First-principles data

Formula; Symmetry; Case; Theory; Calculated Eg (direct) [eV]; experiment
cesium cadmium bismuth bromide (CsCdBiBr6); P312, #149; (11-20) face, film 10.9 angstroms in thickness; DFT (r2SCAN); 3.263; -
RbAlO2; I-42d; -; hybrid DFT (HSE06); 5.596; -
Ga2Al3P4As; Imm2; -; hybrid DFT (HSE06); 2.293; -
cesium magnesium chloride (Cs2MgCl4); I4/mmm, #139; (100) face, film 12.6 angstroms in thickness; hybrid DFT (HSE06); 5.610; -
BaCaCdAs2; Cmc21; (100) surface, 8.8 Å film; DFT (r2SCAN); 1.037; -
cesium rhodium selenide (CsRhSe2); P-3m1, #164; (11-20) face, film 5.8 angstroms in thickness; HISS; 0.283; -
aluminum telluride (Al2Te3); Cc, #9; (010) face, film 6.3 angstroms in thickness; hybrid DFT (HSE06); 1.869; bulk Al2Te3 (hexagonal, P63mc): band gap = 2.2 eV
potassium thallium bromide (K2TlBr3); Immm, #71; (010) face, film 9.8 angstroms in thickness; hybrid DFT (HSE06); 4.701; -